Simulation summary

Within r²SCAN, orthorhombic AlBNP (Amm2, orthorhombic) (remark: doubtful) is found to have a density of states within about 0.4 eV of the Fermi level of 0.107 states/eV per atom.

tetragonal CsRbOs4O12 (I-4m2, tetragonal) (-2% biaxial strain in the (001) plane) was studied in GGA-PBEsol, where its density of states within about 0.4 eV of the Fermi level equals 0.510 states/eV per atom and its mean in-plane stress, positive in tension equals -4.736 GPa.

orthorhombic W2TiVS8 (Cmm2, orthorhombic) was studied in LDA, where its density of states within about 0.4 eV of the Fermi level equals 0.594 states/eV per atom.

Within GGA-PBEsol, Al3V3N8 (P-6) (-0.8% uniaxial strain along [1-100]) (remark: doubtful) is found to have a density of states within about 0.4 eV of the Fermi level of 0.164 states/eV per atom.

Within LDA, orthorhombic PdNiSi2 (Pmm2, orthorhombic) is found to have a density of states within about 0.4 eV of the Fermi level of 0.284 states/eV per atom.

monoclinic GeBiGaTe4 (P2, monoclinic) was studied in LDA, where its density of states within about 0.4 eV of the Fermi level equals 0.293 states/eV per atom.

ZrNbN2 (P3m1) was studied in r²SCAN, where its density of states within about 0.4 eV of the Fermi level equals 0.401 states/eV per atom.

orthorhombic Fe3CoPt4Ag4 (Pmm2, orthorhombic) (on the lattice of Fe3CoPt4Ni4) was studied in GGA-PBE, where its density of states within about 0.4 eV of the Fermi level equals 0.824 states/eV per atom, its spin polarisation near the Fermi level equals -58.33 % and its largest spin moment on one atom equals 2.918 μB.

Within GGA-PBEsol, monoclinic ZrSi5C2Ge4 (Pm, monoclinic) (remark: doubtful) is found to have a density of states within about 0.4 eV of the Fermi level of 0.149 states/eV per atom.

trigonal Nb2Mo2SSe7 (P3m1, trigonal) (+1% biaxial strain in the (0001) plane, other dimensions held) was studied in GFN1-xTB (tight binding), where its density of states within about 0.4 eV of the Fermi level equals 0.516 states/eV per atom, its energy relative to the unstrained cell equals 1.701 meV/atom and its mean in-plane stress, positive in tension equals 1.357 GPa.

Within GGA-PBEsol, cubic LiV2O4 (Fd-3m, cubic) (+1.5% biaxial strain in the (001) plane, other dimensions held) is found to have a density of states within about 0.4 eV of the Fermi level of 0.663 states/eV per atom, a spin polarisation near the Fermi level of 74.70 %, a largest spin moment on one atom of 1.042 μB, an energy relative to the unstrained cell of 4.006 meV/atom and a mean in-plane stress, positive in tension of 4.257 GPa.

Within GGA-PBE, cubic IrIn6Si2O8 (Fm-3m, cubic) (on the lattice of IrIn6Ge2O8) (remark: doubtful) is found to have a density of states within about 0.4 eV of the Fermi level of 0.139 states/eV per atom.